Simulation summary

| Compound | System | Theory | Remark | Result |
|---|---|---|---|---|
| PF3 adsorbed on Al-terminated Ni2Al3(10-11) | - | r2SCAN+rVV10//rev-vdW-DF2 | the same calculation in rev-vdW-DF2 missed its lab check; an adsorbate has partly split; some starts fell apart, so it may be short-lived | adsorption energy (negative if bound) -1.93 eV; formation energy (against HF(g), PH3(g) and H2(g)) -3.32 eV |
| atomic N adsorbed on α-quartz SiO2(10-10) with 7.6 vicinal silanols per nm² | coverage 0.76 per nm² | rev-vdW-DF2//r2SCAN+rVV10 | the same calculation in r2SCAN+rVV10 missed its lab check; at best metastable, as a reacted form is lower in r2SCAN+rVV10; a bond of the surface opens | adsorption energy (negative if bound) -0.58 eV; adsorption energy (against half a free N2 molecule) 4.57 eV |
| F atom adsorbed on the Rh(100) surface | - | rev-vdW-DF2 | this method missed its lab check | adsorption energy (negative if bound) -4.03 eV; formation energy (against HF(g) and H2(g)) -0.14 eV |
| CO-precovered Ir(211) (9.1 CO per nm²) with adsorbed CO2 | surface cell area 1.09 nm² | rev-vdW-DF2 | this method missed its lab check on clean surfaces | adsorption energy (negative if bound) -0.18 eV |
| SiH4 adsorbed on Cl-precovered (9.5 nm⁻²) Si-terminated NiSi2(111) | surface cell area 1.15 nm² | r2SCAN+rVV10//rev-vdW-DF2 | the same calculation in rev-vdW-DF2 missed its lab check on clean surfaces; the surface itself rearranges | adsorption energy (negative if bound) -0.18 eV; change in adsorption energy from the clean surface (positive if weaker) 0.03 eV |
| adsorbed Si2H6 on tetragonal WSi2(112) (Si termination, Si precoverage 14.5 nm⁻²) | surface cell area 1.24 nm² | optB88-vdW//rev-vdW-DF2 | the same calculation in rev-vdW-DF2 missed its lab check on clean surfaces; the surface itself rearranges; the layer rearranges into a lower form than its reference; an adsorbed state may be short-lived; the search may have missed a lower arrangement of the layer | adsorption energy (negative if bound) -0.74 eV; change in adsorption energy from the clean surface (positive if weaker) -0.27 eV |
| H2 adsorbed on a free monolayer of WS2 | coverage 0.72 per nm², intact | rev-vdW-DF2//r2SCAN+rVV10 | not checked against measurements | adsorption energy (negative if bound) -0.04 eV |
| MeOH adsorbed on Si(111), with one OH on each top Si atom | molecularly adsorbed at 0.87 per nm² | ωB97M-V//r2SCAN+rVV10 | not checked against measurements; an idealized termination | adsorption energy (negative if bound) -0.73 eV |